MS2 run on Cu2Ba2STe2 (space group C2/m) (remark: doubtful: it includes the strain energy of another functional's geometry) finished: ΔH_f = -1.2 eV/atom
LDA run on Ba2OPo (space group P4/nmm) finished: ΔH_f = -2.4 eV/atom
r²SCAN run on SnInNi3Se2 (space group R-3m) finished: ΔH_f = -0.3 eV/atom
rVV10 run on Ga3In3SeS2Te3 (space group P1) finished: ΔH_f = -0.4 eV/atom
rVV10 run on SnTlBr3 (space group R-3) finished: ΔH_f = -1.0 eV/atom
r2SCAN+SOC run on IrCu3 (space group Pmmm) finished: ΔH_f = 0.1 eV/atom
PET-OMat-S (machine-learned potential) run on HfCu2Rb2S4 (space group C222) finished: ΔH_f = -1.1 eV/atom
r²SCAN run on CoMgSb (space group F-43m) finished: ΔH_f = -0.1 eV/atom
optPBE-vdW run on HfBa2S4 (space group I4/mmm) finished: ΔH_f = -2.2 eV/atom
PET-OMat-S (machine-learned potential) run on ZnGe (space group C2/m) finished: ΔH_f = 0.1 eV/atom
SOGGA11 run on SnNbTi2 (space group P4/mmm) finished: ΔH_f = -0.3 eV/atom
PET-OMAD-S+D3(BJ) (machine-learned potential) run on CaBa2H6 (space group Fm-3m) finished: ΔH_f = -0.4 eV/atom
LDA run on InPt3 (space group P6_3/mmc) finished: ΔH_f = -0.3 eV/atom
SCAN run on Al2Au2S3Se (space group C2) (remark: doubtful: it includes the strain energy of another functional's geometry) finished: ΔH_f = -0.7 eV/atom
HSE06 run on Rh4Sb3AsSe4 (space group R3) finished: ΔH_f = -0.8 eV/atom
PBEsol run on ZnMgSe2 (space group Pmn2_1) finished: ΔH_f = -0.9 eV/atom
LDA run on BeHg2TeSe2 (space group Cmc21) (remark: doubtful: it includes the strain energy of another functional's geometry) finished: ΔH_f = -0.3 eV/atom
HSE06 run on Rb2MgSiO4 (space group I-42m) finished: ΔH_f = -2.2 eV/atom
PBEsol run on Al2WHf3 (space group P-3m1) finished: ΔH_f = -0.3 eV/atom
LDA run on In4C3 (space group R-3m) finished: ΔH_f = 1.1 eV/atom
PET-MAD-S 1.6 (machine-learned potential) run on B3N2P (space group Imm2) finished: ΔH_f = -0.6 eV/atom
AM05 run on PbTl2Cl4 (space group C2/m) finished: ΔH_f = -1.0 eV/atom
PET-OMAD-S+D3(BJ) (machine-learned potential) run on TlScS2 (space group P63/mmc) finished: ΔH_f = -1.5 eV/atom
r²SCAN run on SnMnNa2I6 (space group R3) finished: ΔH_f = -1.1 eV/atom